r²SCAN+U+rVV10 gives nickel dioxide (NiO2) (No. 227) a theoretical density of 5.09 g/cm^3 and an energy above the lowest-energy combination of other phases of 162 meV per atom. r²SCAN with independent particles and HSE06's gap, at 589 nm predicts that IrCa3O6 (No. 148) has an optical birefringence at λ = 589 nm (provided ħω is below the direct bandgap) of 0.155 and a sub-direct-gap refractive index n(589 nm) of 2.51.